First-principles data

Formula  Space group  Functional  Remark  Formation energy from the elements [eV/atom]
Ti-Ag compound Ti3Ag  No. 129  DFT-HSE06  doubtful: it includes the strain energy of another functional's geometry  0.0
Sr2ZnReO6  I4/m  DFT-PBEsol  -  -2.2
MnCo3Pt7Ni5  Imm2  DFT-r2SCAN  -  -0.2
barium strontium vanadium oxide Ba2SrV2O8  No. 166  GAM  -  -2.5